Calculated properties

[r²SCAN] amorphous Hf0.7Sr0.3O1.7/SiGe (remark: a learned potential made the glass; this method failed its lab check): ρ (insulator) = 7.397 g/cc, ε∞ of the gate dielectric = 3.642
[r²SCAN] amorphous La0.7Nb0.3O1.8/GaN (remark: a learned potential made the glass): ρ (insulator) = 5.680 g/cc, ε∞ of the gate dielectric = 4.201
[r²SCAN] amorphous Be0.8La0.2O0.67N0.29/4H-SiC (remark: a learned potential made the glass): ρ (insulator) = 3.949 g/cc, ε∞ of the gate dielectric = 3.769
[r²SCAN] amorphous Hf0.8Pr0.2O1.63N0.18/AlGaAs2 (remark: a learned potential made the glass; this method failed its lab check): ρ (insulator) = 8.453 g/cc, ε∞ of the gate dielectric = 4.344
[r²SCAN] amorphous P0.8Si0.2O2.06N0.23/GaN (remark: a learned potential made the glass): ρ (insulator) = 1.991 g/cc, ε∞ of the gate dielectric = 2.100
[r²SCAN] amorphous Mg0.7Y0.3O1.15/4H-SiC (remark: a learned potential made the glass): ρ (insulator) = 3.701 g/cc, ε∞ of the gate dielectric = 3.216
[r²SCAN] amorphous HfSiO4 on InAs (remark: a learned potential made the glass; this method failed its lab check): ρ (insulator) = 5.170 g/cc, ε∞ of the gate dielectric = 2.932
[r²SCAN] amorphous Zr0.9Mg0.1O1.9 on monolayer MoS2 (remark: a learned potential made the glass; this method failed its lab check): ρ (insulator) = 5.199 g/cc, ε∞ of the gate dielectric = 4.479
[r²SCAN] amorphous Y0.8Zr0.2O1.6/GaN (remark: a learned potential made the glass): ρ (insulator) = 5.006 g/cc, ε∞ of the gate dielectric = 3.880
[r²SCAN] amorphous La0.6Ga0.4O1.5/WS2 monolayer (remark: a learned potential made the glass; this method failed its lab check): ρ (insulator) = 5.566 g/cc, ε∞ of the gate dielectric = 3.756
[r²SCAN] amorphous Ti0.6Hf0.4O1.71N0.19/Si (remark: a learned potential made the glass; this method failed its lab check): ρ (insulator) = 5.921 g/cc, ε∞ of the gate dielectric = 4.942
[r²SCAN] amorphous Si0.8Nb0.2O2.1 on 4H-SiC (remark: a learned potential made the glass): ρ (insulator) = 2.675 g/cc, ε∞ of the gate dielectric = 2.501
[r²SCAN] amorphous Pr0.7Al0.3O1.5 on Ge7Sn (remark: a learned potential made the glass; this method failed its lab check): ρ (insulator) = 5.675 g/cc, ε∞ of the gate dielectric = 3.821
[r²SCAN] amorphous Sn0.8Al0.2O1.9 on Si3Ge (remark: a learned potential made the glass; this method failed its lab check): ρ (insulator) = 5.718 g/cc, ε∞ of the gate dielectric = 3.851
[r²SCAN] amorphous GaInO3 on SiGe3 (remark: a learned potential made the glass; this method failed its lab check): ρ (insulator) = 5.924 g/cc, ε∞ of the gate dielectric = 3.960
[r²SCAN] amorphous Ti0.6Si0.4O1.45N0.36 on InP (remark: a learned potential made the glass; this method failed its lab check): ρ (insulator) = 2.805 g/cc, ε∞ of the gate dielectric = 3.745
[r²SCAN] amorphous Zn0.7Ti0.3O1.11N0.12 on monolayer MoTe2 (remark: a learned potential made the glass; this method failed its lab check): ρ (insulator) = 4.634 g/cc, ε∞ of the gate dielectric = 4.419
[r²SCAN] amorphous Nd0.6Ga0.4O0.91N0.39/InP (remark: a learned potential made the glass; this method failed its lab check): ρ (insulator) = 6.269 g/cc, ε∞ of the gate dielectric = 4.637
[r²SCAN] amorphous Si0.9Sc0.1O1.95 on 4H-SiC (remark: a learned potential made the glass): ρ (insulator) = 2.341 g/cc, ε∞ of the gate dielectric = 2.259
[r²SCAN] amorphous LaSmO3/GaN (remark: a learned potential made the glass): ρ (insulator) = 6.449 g/cc, ε∞ of the gate dielectric = 4.057
[r²SCAN] amorphous Pr0.7Ga0.3O1.5/GaN (remark: a learned potential made the glass): ρ (insulator) = 5.974 g/cc, ε∞ of the gate dielectric = 3.870
[r²SCAN] amorphous Mg0.9Hf0.1O1.1 on GaN (remark: a learned potential made the glass): ρ (insulator) = 3.921 g/cc, ε∞ of the gate dielectric = 3.063
[r²SCAN] amorphous HfO2/GaP (remark: a learned potential made the glass; this method failed its lab check): ρ (insulator) = 8.912 g/cc, ε∞ of the gate dielectric = 4.128
[r²SCAN] amorphous Al2Si2O7 on 4H-SiC (remark: a learned potential made the glass): ρ (insulator) = 2.375 g/cc, ε∞ of the gate dielectric = 2.264